Crystal, Space group, Functional, Formation energy per atom [eV atom⁻¹]
C14H4Te12, P-1, r2SCAN+D3(BJ), 0.63